Calculations on the etch step (*Ge)Ge(OH)3 + H2O(g) → *GeH + Ge(OH)4(g) (H2O breaking the last Ge-Ge back bond; once the site has reacted with 2 H2O) on germanium (100) surface in the 2×1 reconstruction with one hydrogen atom at each end of every dimer (cell area 1.28 nm²) with r2SCAN+rVV10 yield a Ge-O distance at the transition state (a bond that the reaction forms) of 1.96 Å, a Ge-H distance at the transition state (a bond that the reaction forms) of 3.05 Å, a O-H distance at the transition state (a bond that the reaction breaks) of 0.99 Å and a Ge-Ge distance at the transition state (a bond that the reaction breaks) of 3.07 Å.